optB88-vdW//r2SCAN+rVV10 gives tricarbonyl(trimethylenemethane)ruthenium adsorbed on a full inhibitor layer of butyl(dimethylamino)dimethylsilane (bound by SiMe2(nBu)(NMe2) + H* → SiC6H15* + C2H7N; 2.1 per nm²), less one molecule per cell, on amorphous SiO2 with 4.1 OH per nm² (1.45 nm² cell) (remark: not checked against measurements; one patch of a glass that a learned potential made; the slab has a lower form) a molecular E_ads, negative for exothermic adsorption of -0.88 eV.
HSE06-D3(BJ)//r2SCAN+rVV10 gives (cyclopentadienyl)tris(dimethylamido)hafnium adsorbed on a full inhibitor layer of pivalic acid (bound by tBuCOOH + NH2* → C5H9O2* + NH3; 3.4 per nm²) on a-Si3N4 with 4.3 NH2/nm² and 4.3 NH/nm² (1.16 nm² cell) (remark: not checked against measurements; one patch of a glass that a learned potential made; the slab has a lower form) a molecular E_ads, negative for exothermic adsorption of -0.75 eV.
optB88-vdW//r2SCAN+rVV10 predicts that tricarbonyl(cycloheptatriene)molybdenum adsorbed on a full inhibitor layer of bis(dimethylamino)dimethylsilane (bound by SiMe2(NMe2)2 → SiC4H12N* + C2H6N*; 1.3 per nm²) on W (110), bare (1.48 nm² cell) (remark: not checked against measurements; it binds more strongly between the inhibitors) has a molecular E_ads, negative for exothermic adsorption of -0.73 eV.
optB88-vdW//r2SCAN+rVV10 predicts that trimethylaluminium adsorbed on a full inhibitor layer of butanethiol (bound by BuSH → C4H9S* + ½ H2; 5.7 per nm²), less one molecule per cell, on bare Ru(0001) (1.57 nm² cell) (remark: not checked against measurements) has a molecular E_ads, negative for exothermic adsorption of -0.56 eV.
HSE06-D3(BJ)//r2SCAN+rVV10 predicts that 1,2-ethanedithiol adsorbed on non-crystalline Al2O3 with 7.2 surface OH groups per square nanometer (1.11 nm² cell) (remark: not checked against measurements; one patch of a glass that a learned potential made; the slab has a lower form) has a molecular E_ads, negative for exothermic adsorption of -1.11 eV.
r2SCAN+rVV10 predicts that HfCl4 adsorbed on a full inhibitor layer of ethanol (bound by EtOH + OH* → C2H5O* + H2O; 5.9 per nm²) on non-crystalline HfO2 with 6.7 surface OH groups per square nanometer (1.19 nm² cell) (remark: not checked against measurements; one patch of a glass that a learned potential made) has a molecular E_ads, negative for exothermic adsorption of -0.55 eV.